Crystal, Space group, Case, Theory, Remark, Result, lab value
WMoO5, Amm2, "+3.6% biaxial strain in the (001) plane, other dimensions held", r²SCAN, -, mean distance to the nearest neighbour 1.941 Å; shortest distance from O to its first shell of neighbours 1.842 Å; longest distance from O to its first shell of neighbours 2.505 Å, -
B20 osmium monosilicide, -, -, PW91, -, bulk modulus 203 GPa, -
E-phase TiNiSi, -, uniaxial strain ε = +1.5% along [010], MACE-MPA-0 (machine-learned potential), -, "energy relative to the unstrained cell 1.277 meV/atom; uniaxial stress, positive in tension 2.070 GPa", -
O8 Ti2 V1 W1, #47, uniaxial strain ε = -1% along [100], SevenNet-0 (machine-learned potential), doubtful: it relaxed to a cell whose proportions differ from the given one's by over 8%, "energy relative to the unstrained cell 0.705 meV/atom; uniaxial stress, positive in tension -2.014 GPa", -
ordered Ta0.5Nb0.5N, #187, -, GGA-PBE, doubtful, density of states within about 0.2 eV of the Fermi level 0.071 states/eV per atom, -
C1 N2 Nb1 Ta1 V1, #38, -, r²SCAN, -, lattice constant a 5.649 Å; lattice constant b 9.026 Å; lattice constant c 5.117 Å; density 9.288 g/cm³; mean distance to the nearest neighbour 2.069 Å; shortest distance from Ta to its first shell of neighbours 2.156 Å, -
cubic perovskite silver tantalate, -, biaxially strained by +4.5% in the (001) plane, GGA-PBEsol, -, "hole mass (harmonic mean over directions) 1.558 m_e; energy relative to the unstrained cell 68.64 meV/atom; mean in-plane stress, positive in tension 18.06 GPa", -
As3 Bi1 In3 P1, #38, -, PET-MAD-S 1.6 (machine-learned potential), -, formation energy -0.15 eV/atom, -
As6 Re4 S3, #160, uniaxial strain ε = -1% along [11-20], GGA-PBEsol, doubtful, density of states within about 0.4 eV of the Fermi level 0.094 states/eV per atom, -
Ge1 Si2, #44, biaxially strained by -0.8% in the (001) plane, r²SCAN, without LO-TO splitting, highest zone-center phonon 492 cm-1, -
ordered PbZnS1.75Se0.25, #8, -, LDA, -, hole mass (harmonic mean over directions) 0.582 m_e, -
rock salt rubidium bromide, #225, P = 1 GPa, HSE06@PBE, -, calculated band gap 5.54 eV, "RbBr (rocksalt, Fm-3m) at ambient pressure: band gap 7.4 eV"
Ge4 N4 O1 S1, #8, -, MACE-MPA-0 (machine-learned potential), -, bulk modulus 74 GPa, -
SbGa5As6, P31m, -, PET-MAD-S 1.6 (machine-learned potential), -, lowest optical phonon at the zone centre (negative if imaginary) 46.60 cm⁻¹, -
Al1 B1 N2, #187, -, LDA, -, electron effective mass 0.72 m_e, -
Ba3 Hf2 O9 Zr1, #123, uniaxial strain ε = -1.5% along [001], LDA, -, "energy relative to the unstrained cell 3.658 meV/atom; uniaxial stress, positive in tension -5.449 GPa", -